First-principles data

[r2SCAN meta-GGA] MgZnTi2O6 in R3: high-frequency dielectric constant ε∞ (r2SCAN) = 4.86